Calculated properties

compound  symmetry  system  functional  remark  result
free pair of neutral lithium and chlorine atoms  -  lowest electronic state found, spin-unrestricted  scalar-relativistic Hartree-Fock  unlike r2SCAN's  number of unpaired electrons (n$_{α}$ − n$_{β}$) at r = 0.1 Å 0.00; number of unpaired electrons (n$_{α}$ − n$_{β}$) at r = 0.2 Å 2
monoclinic ZrO2  P21/c  C on O's site next to a vacancy of O, charge -1, spin 1/2, on the O site with 4 Zr at a mean 2.21 Å and the O site with 3 Zr at a mean 2.09 Å, about C1 symmetry, nucleus: Zr with 6 O at 2.04 to 2.28 Å, with the most spin  DFT-HSE06  hardly checked against measurements for such a metal; much of the isotropic part may be the PAW potential's error; the isotropic part is numerically unsure by about 3 MHz; the orbital term is left out, and may be large; the isotropic part lacks core polarization  isotropic hyperfine parameter a for zirconium-91 -99.9 MHz
wurtzite-structure AlN with 8.33% of its cation sites occupied by Cr  -  stress-free, one quasi-random Al44Cr4N48 cell, lowest unconstrained path found for polarization reversal in 48 formula units  DFT-r2SCAN  not checked against measurements  energy barrier to polarisation reversal, ΔE$_{b}$ 87.9 meV per formula unit
dissociation of gas-phase MoOClI⁺ into MoClI⁺ and O  -  -  ωB97M-V//ωB97X-D3(BJ)  not checked against measurements  ΔE$_{diss}$(0 K) 5.90 eV